Q: What does DD-RSH-CAM give for a substitutional cerium impurity at the silicon site in alpha-quartz silica (space group #154) (remark: less sure for a partly filled d or f shell; the host's gap may be too wide; not checked against measurements)?
A: The (-1/0) acceptor level above the valence band is 6.87 eV, the (-1/0) acceptor level below the conduction band is 4.05 eV, the (-3/-1) transition level above the valence band is 10.41 eV and the (-3/-1) transition level below the conduction band is 0.51 eV.

Q: What does transition-state theory on optB88-vdW//r2SCAN+rVV10 (no better than guessing on published processes) give for the initial uptake of tetraisopropoxohafnium after the inhibitor acetylacetone (enol) (100 Pa; a full layer wherever it stays) on bare W(110) against amorphous Si3N4 having 4.3 NH2 and 4.3 NH sites per nm² (under 10 Pa of precursor) (remark: r2SCAN+rVV10 missed its lab check on sticking probabilities; first steps on ideal surfaces, not a film's selectivity; one patch of a glass that a learned potential made; the limits are for a further step that takes 1 s or no time; the slab has a lower form; this approach missed its lab check on selectivity; uptake on W(110) may be too high)?
A: The lower bound on the uptake rate on W(110) relative to that on Si3N4 at 150 °C, as log10 is -23.6 and the upper limit of log10(R_W(110)/R_Si3N4) for uptake at 150 °C is 33.9.

Task: estimate the DFT-r2SCAN result for a tantalum interstitial defect in Si2ON2 (disilicon dinitride oxide) (space group #36).
Answer: Ta–O nearest-neighbour bond length for charge +4 2.04 Å, Ta–O nearest-neighbour bond length for charge +3 2.08 Å, Ta–O nearest-neighbour bond length for charge 0 2.26 Å, Ta–N nearest-neighbour bond length for charge -1 2.22 Å, Ta–O nearest-neighbour bond length for charge -2 1.90 Å and Ta–N nearest-neighbour bond length for charge -3 2.25 Å

Q: What does ωB97M-V//ωB97X-D3(BJ) give for the reaction SnCl4(NH3)⁺(g) → SnCl4(g) + NH3⁺(g) (remark: not checked against measurements)?
A: The ΔE of dissociation at 0 K is 0.71 eV.